In$_{6}$AsSb$_{5}$ in No. 8 by r2SCAN meta-GGA => atomic volume 34.1 Å3/atom
CaMnF$_{4}$ in No. 140, (001) biaxial strain, ε = +2.4% by SevenNet-l3i5 (machine-learned potential) => atomic volume 13.8 Å3/atom